Computed values

compound	space group	case	method	remark	result
SrNi2(AsO4)2	R-3	-	r2SCAN+U	-	mean phonon frequency (Sr) 80 cm-1; mean phonon frequency (Ni) 232 cm-1; mean phonon frequency (As) 331 cm-1; mean phonon frequency (O) 463 cm-1
MgCoF4	I41md	T/K = 300	r2SCAN+U	-	cubic forces at classical thermal displacements percent of harmonic 21; four phonon percent of heat carrying phonons scattering 9; tunnelling percent of conductivity 6
MnBO3	C2/c	-	r2SCAN+U	-	energy above hull 0.0 meV/atom; density 4.13 g/cm³
MoO2Te	P-1	T/K = 300	r2SCAN+U	-	frequency below which heat is carried in 100 nm grains (50%) 97 cm-1; frequency below which heat is carried in 100 nm grains (90%) 231 cm-1
BiSc3(BO3)4	R32	p-type carriers	HSE06 + SOC	-	Seebeck coefficient at 900 K (doping 1e+18 per cm³) 780 μV/K; Seebeck coefficient at 900 K (doping 1e+19 per cm³) 582 μV/K; Seebeck coefficient at 900 K (doping 1e+20 per cm³) 383 μV/K; Seebeck coefficient at 900 K (doping 1e+21 per cm³) 184 μV/K
Mg3Ti2O7	Cmc21	electrons	HSE06 + SOC	-	highest power factor over relaxation time (300 K) 15 ×10¹⁰ W/(m K² s); highest power factor over relaxation time (600 K) 34 ×10¹⁰ W/(m K² s); highest power factor over relaxation time (900 K) 42 ×10¹⁰ W/(m K² s)
LiZr2(AsO4)3	R-3c	-	HSE06	-	electronic permittivity 2.93; refractive index 1.71; birefringence 0.032; reflectance below the gap 0.069; electronic polarisability 25.3 Å³ per formula unit
BaAgIrF6	P312	-	r²SCAN	has imaginary modes	most imaginary phonon frequency -41 cm-1; highest phonon frequency 539 cm-1
strontium metatantalate	P4/mmm	T/K = 300	r²SCAN	-	cubic forces at classical thermal displacements percent of harmonic 13; four phonon percent of heat carrying phonons scattering 13; tunnelling percent of conductivity 8
BaLaCuSe3	Cmcm	electrons as charge carriers	r2SCAN + SOC	-	Seebeck coefficient at 300 K (doping 1e+18 per cm³) -444 μV/K; Seebeck coefficient at 300 K (doping 1e+19 per cm³) -250 μV/K; Seebeck coefficient at 300 K (doping 1e+20 per cm³) -90 μV/K; Seebeck coefficient at 300 K (doping 1e+21 per cm³) -21 μV/K
Ag3NbTe2Se2	Cmm2	T/K = 300	r2SCAN+rVV10	-	lattice thermal conductivity 2.0 W/(m K); isotopically pure lattice thermal conductivity 2.0 W/(m K); lattice thermal conductivity in 100 nm grains 1.1 W/(m K); lattice thermal diffusivity 1.5 mm²/s; isochoric heat capacity 1.32 MJ/(m³ K); heat capacity weighted anharmonic linewidth percent of frequency 2.7
SnNbS2	P63/mmc	-	r²SCAN	-	highest phonon frequency 420 cm-1; mean phonon frequency 218 cm-1; Debye temperature of the mean phonon frequency 418 K; widest phonon gap 63 cm-1; zero point energy 40.5 meV/atom; isochoric specific heat at 298 K 0.323 J/(g K)
Li2BeSiS4	I-4	T/K = 600	r²SCAN	-	lattice thermal conductivity 6.8 W/(m K); isotopically pure lattice thermal conductivity 6.9 W/(m K); lattice thermal conductivity in 100 nm grains 4.7 W/(m K); lattice thermal diffusivity 3.1 mm²/s; isochoric heat capacity 2.19 MJ/(m³ K); heat capacity weighted anharmonic linewidth percent of frequency 2.8
Ba3HfSn2O9	P-3m1	electrons as charge carriers	r2SCAN + SOC	-	Seebeck coefficient at 600 K (doping 1e+18 per cm³) -438 μV/K; Seebeck coefficient at 600 K (doping 1e+19 per cm³) -245 μV/K; Seebeck coefficient at 600 K (doping 1e+20 per cm³) -89 μV/K
Ba2SnSe2S2	P21/m	electrons as charge carriers	HSE06 + SOC	-	Seebeck coefficient at 900 K (doping 1e+18 per cm³) -605 μV/K; Seebeck coefficient at 900 K (doping 1e+19 per cm³) -409 μV/K; Seebeck coefficient at 900 K (doping 1e+20 per cm³) -232 μV/K; Seebeck coefficient at 900 K (doping 1e+21 per cm³) -103 μV/K
BiZrTaO6	P-31c	-	r²SCAN	-	vibrational free energy (50 K) 61 meV/atom; vibrational free energy (100 K) 58 meV/atom; vibrational free energy (200 K) 46 meV/atom; vibrational free energy (298 K) 26 meV/atom; vibrational free energy (600 K) -72 meV/atom; vibrational free energy (1000 K) -258 meV/atom